Calculated properties

SiCl4 adsorbed on silicon (100) surface, 2×1 dimer reconstruction, with one chlorine atom on each dimer atom (1.18 nm² cell) was studied in transition-state theory on HSE06-D3(BJ)//r2SCAN+rVV10 (remark: not checked against measurements), where its log10(k_des/s⁻¹) for molecular desorption at 150 °C equals 12.7. Within transition-state theory with Eckart tunneling on ωB97M-V//ωB97X-D3(BJ), the formation of HfCl3 and HCl from HfCl4 and a free H atom via gas-phase abstraction (remark: not checked against measurements; strong spin-orbit coupling is left out) is found to have a log10 of the high-pressure-limit rate constant (cm³ molecule⁻¹ s⁻¹) at 100 °C of -19.8, a log10 of the high-pressure-limit rate constant (cm³ molecule⁻¹ s⁻¹) at 200 °C of -17.6, a log10 of the high-pressure-limit rate constant (cm³ molecule⁻¹ s⁻¹) at 300 °C of -16.2 and a log10 of the high-pressure-limit rate constant (cm³ molecule⁻¹ s⁻¹) at 400 °C of -15.2. Within DFT (PBEsol), monoclinic P21/c Hf0.5Zr0.5O2 with 3.12% Ca substitution on the cation sublattice and, on the O sublattice, 1.56% charge-compensating plus 3.12% uncompensated vacancies (stress-free, one quasi-random Zr16Hf15CaO61 cell) (remark: not checked against measurements) is found to have a calculated E_gap (counting any defect levels) of 0.46 eV. The reaction Si-O + H2O → Si-OH + H-O of one molecule with one Si-O bond in amorphous ZrSiO4 (at one 1.64 Å bond picked for a low transition state, with the attacked Si bonded to 4 O, and the leaving O to 1 Si and 2 Zr at angles of 100° and 137° to the bond) was studied in rev-vdW-DF2 on r2SCAN+rVV10 geometries (remark: the same calculation in r2SCAN+rVV10 missed its lab check on reaction energies; a learned potential made the glass; other bonds change too; the search is unsure in glasses with a metal; the attacked bond doesn't fully break), where its net reaction energy E_rxn (reference: molecule in vacuum and empty glass matrix, negative values favorable) equals -0.44 eV.